Calculated properties

compound & symmetry & theory & remark & E$_f$ [eV/atom] & experimental value \\
\hline
rock-salt tantalum mononitride & - & vdW-DF & doubtful: it includes the strain energy of another functional's geometry & -1.0 & TaN (B35 type, P6/mmm): formation enthalpy = -59 kcal/mol, or -1.28 eV/atom (298 K) \\
Al5As4Sb & R3m & PBE & - & -0.4 & - \\
monoclinic NiCo$_3$GeSi$_3$ & Pm, No. 6 & PBEsol & - & -0.5 & - \\
Zn2SeS & P-4m2 & MACE-MPA-0 (machine-learned potential) & - & -0.8 & - \\
monoclinic AlGaInN$_3$ & Cm, No. 8 & PET-OMat-S (machine-learned potential) & - & -0.6 & - \\
tetragonal Al$_2$Ga$_2$NAs$_3$ & P$\bar{4}$m2, No. 115 & PET-OMAD-S (machine-learned potential) & - & -0.4 & - \\
orthorhombic In$_2$GaAs$_3$ & Cmcm, No. 63 & PET-MAD-S 1.6 (machine-learned potential) & doubtful: it relaxed to a cell whose proportions differ from the given one's by over 8% & -0.1 & - \\
trigonal ZnCd$_5$S$_5$Se & P3m1, No. 156 & r2SCAN & doubtful: it includes the strain energy of another functional's geometry & -0.8 & - \\
ScInN2 & Cm & revTPSS & doubtful: it includes the strain energy of another functional's geometry & -0.7 & - \\
Zr5MnSb9 & P4/n & PBE & - & -0.5 & - \\
tetragonal Al$_2$CuCo$_2$Rh & P$\bar{4}$m2, No. 115 & PBE & doubtful: it includes the strain energy of another functional's geometry & 0.1 & - \\
orthorhombic FeGeSi$_3$ & Pnma, No. 62 & PBE & - & 0.1 & - \\
hexagonal MoSSe & P6$_3$mc, No. 186 & PET-OMat-S (machine-learned potential) & doubtful: it includes the strain energy of another functional's geometry & -0.8 & - \\
trigonal Ta$_2$W$_2$SSe$_7$ & P3m1, No. 156 & r2SCAN & doubtful: it includes the strain energy of another functional's geometry & -0.8 & - \\
monoclinic MoHfS$_4$ & Cm, No. 8 & r2SCAN+D3(BJ) & - & -1.2 & - \\
Pt3CoGeSi3 & Pm & PBE & - & -0.6 & - \\
cubic MnW & Pm$\bar{3}$m, No. 221 & r2SCAN & doubtful: it includes the strain energy of another functional's geometry & 0.3 & - \\
hexagonal yttrium monotelluride & P6$_3$/mmc, No. 194 & PET-OMAD-S (machine-learned potential) & - & -1.4 & - \\
cubic Al$_2$YLaO$_6$ & Fm$\bar{3}$m, No. 225 & PBE & doubtful: it includes the strain energy of another functional's geometry & -3.2 & - \\
rhombohedral Mo$_3$Ru$_4$ & R$\bar{3}$m, No. 166 & PBEsol & - & 0.1 & - \\
orthorhombic ZnCo$_3$Eu$_3$ & Cmcm, No. 63 & PBE+U & - & 0.1 & - \\
rhombohedral GaHgSSe & R3m, No. 160 & rev-vdW-DF2 & - & -0.2 & - \\
rhombohedral NdKTe$_2$ & R$\bar{3}$m, No. 166 & PBEsol & - & -1.3 & - \\
cubic rubidium hexaiodotellurate & Fm$\bar{3}$m, No. 225 & PBEsol & - & -1.0 & - \\